Computed values

formula & case & functional & N 2p component of the MO emptied upon vertical ionization [%] & C 2p component of the MO emptied upon vertical ionization [%] & Cl 3p component of the MO emptied upon vertical ionization [%] & r$_{rms}$ (ionized orbital, vertical ionization) [Å] \\
\hline
gaseous SiCl3(hmds) & name: (bis(trimethylsilyl)amino)trichlorosilane & ωB97M-V//ωB97X-D3(BJ) & 55 & 27 & 7 & 2.2 \\